Calculated properties

At the DFT-r2SCAN level, orthorhombic Ca3Ga5 [Cmcm] shows a computed bandgap energy of 0.00 eV.
According to DFT-r2SCAN, trigonal CsWAsO6 [P3] has an enthalpy of formation of -1.89 eV per atom.